compound, space group, system, theory, remark, energy of substitution [eV]
In₂Ga₂P₃As, "Fmm2, no. 42", "aluminum-for-gallium substitution (Al_{Ga}), site fraction 1/8", HSE06 hybrid DFT, -, -0.44
hexagonal GaTe, -, "niobium-for-gallium substitution (Nb_{Ga}), site fraction 1/16", DFT-LDA, "doubtful: a missing or small moment may come from starting with too little spin, or none", 2.51
Hf₄Co₇Ge₆, "Im3̄m, no. 229", "tantalum-for-hafnium substitution (Ta_{Hf}), site fraction 1/8", vdW-DF-cx, doubtful: it includes the strain energy of another functional's geometry, 1.36
MgLa₂SiO₆, "R3̄, no. 148", "gallium-for-magnesium substitution (Ga_{Mg}), site fraction 1/7", HSE06 hybrid DFT, doubtful: it includes the strain energy of another functional's geometry, 5.24